Computed values

cyclo[CCHCHCHCH] adsorbed on Al/Cu-terminated θ-CuAl2(101)
functional: r2SCAN+rVV10//rev-vdW-DF2
remark: the same calculation in rev-vdW-DF2 missed its lab check
formation energy (against CH4(g) and H2(g)): 6.46 eV

amorphous In-Ga-Zn oxide (In:Ga:Zn = 1:4:1), O atom (neighbours Ga at 1.88 Å (which has 4 O), Zn at 2.03 Å (4 O), Zn at 2.03 Å (4 O), In at 2.14 Å (6 O)), defect-free, quenched sample 1, 1 eV broadening, energy scale calibrated to ZnO's measured peak
functional: LAK with a full core hole on r2SCAN geometries
remark: not checked against measurements; a learned potential made the glass
peak cross-section of the O K-edge absorption (1st of 2 peaks): 1.25 Mb
peak cross-section of the O K-edge absorption (2nd of 2 peaks): 0.84 Mb

reaction SiCH2CHCH2* → CH2CHCH2* + Si* on Ni/Si-terminated NiSi(010) (axes b < a < c)
functional: r2SCAN+rVV10//rev-vdW-DF2
remark: not checked against measurements
reaction energy (each species adsorbed separately): -0.19 eV

indium gallium zinc oxide (InGaZnO₄) in P2/m, no. 10, Co_Ga, Ga and Zn ordered in rows, charge -1, spin 3/2, about Cs symmetry, nucleus: O with 1 Co at 2.02 Å and 3 In at 2.16 to 2.19 Å, 2.02 Å from the atom with the most spin
functional: HSE06 hybrid DFT
net p spin on the atom (in its PAW sphere): 0.031 electrons

aqueous reaction H2O + Si(OH)3(Si(OH)3) → SiH(OH)3 + Si(OH)4, undissociated solutes at 1 mol L⁻¹ in pure water, no explicit solvent molecules
functional: PBE0-D3(BJ)/SMD//B3LYP-D4
remark: checked against only a few measurements
Gibbs energy of reaction at 25 °C: -124.2 kJ/mol

wurtzite ZnO in P63mc, Ba on Zn's site, neutral, 1e20 defects/cm³
functional: PBEsol (partly with r2SCAN force constants) + T-matrix and Boltzmann transport
remark: the same calculation in r2SCAN missed its lab check
mean phonon-defect scattering rate (1.5 THz): 220 ns⁻¹
mean phonon-defect scattering rate (2 THz): 74 ns⁻¹
mean phonon-defect scattering rate (3 THz): 60 ns⁻¹
mean phonon-defect scattering rate (4 THz): 42 ns⁻¹

wet-etch step in which aqueous F⁻ with NH₄⁺ cleaves the Si-Si bond of SiH(OH)₂-SiH₃ (cluster model of Si), 3 extra explicit H2O, [preassociated etchant] = 1 M, associative alternative to the lowest-energy path found
functional: ωB97M-V/C-PCM//B3LYP-D4
remark: this method missed its lab check
Gibbs energy barrier at 25 °C (largest rise from the reactants or any minimum reached first): 45.4 kJ/mol

a-Ga₂O₃, O atom (neighbours Ga at 1.85 Å (which has 4 O), Ga at 1.91 Å (5 O), Ga at 1.96 Å (5 O); 2.31 Å from the defect) at an O vacancy (charge +2; the missing O was bonded to 4 Ga; nearest metals Ga at 2.1 Å, Ga at 2.2 Å, Ga at 2.3 Å, Ga at 2.5 Å and Ga at 3.4 Å), broadening = 1 eV, energy calibrated to expt. ZnO peak
functional: r2SCAN with half a core hole
remark: not checked against measurements; a learned potential made the glass
peak cross-section of the O K-edge absorption (1st of 4 peaks): 1.14 Mb
peak cross-section of the O K-edge absorption (2nd of 4 peaks): 0.96 Mb
peak cross-section of the O K-edge absorption (3rd of 4 peaks): 0.74 Mb
peak cross-section of the O K-edge absorption (4th of 4 peaks): 0.80 Mb